{"formula": "low-density amorphous InGaZnO₄ (4.75 g/cm³)", "case": "O atom (of a hydroxyl; neighbours Zn at 2.05 Å (which has 4 O), In at 2.10 Å (5 O), Zn at 2.10 Å (4 O); H at 1.042 Å; 1.04 Å from the defect) at interstitial H (charge +1; as a hydroxyl; nearest metals Zn at 2.5 Å, In at 2.6 Å, Ga at 2.6 Å, Zn at 2.6 Å and Zn at 2.8 Å), 1 eV line broadening, absolute energy scale set by the measured peak of ZnO", "xc": "LAK with a full core hole on r2SCAN geometries", "remark": "not checked against measurements; a learned potential made the glass; includes a lasting rearrangement of the glass", "O K-edge XAS peak cross-section (1st of 2 peaks) [Mb]": 0.78, "O K-edge XAS peak cross-section (peak 2 of 2) [Mb]": 1.54}